Simulation summary

At the r2SCAN+rVV10 on rev-vdW-DF2 geometries level, an ordered monolayer of the phosphonic acid C10H6F17O3P (R-PO(OH)2 → RPO3* + H2, R = 1H,1H,2H,2H-perfluorodecyl) on clean copper (111) surface (packing density 3.64 molecules/nm², 2 per supercell) (remark: this kind of calculation missed its lab check; such changes were mostly too negative) shows a WF shift vs. uncoated substrate of 1.28 eV.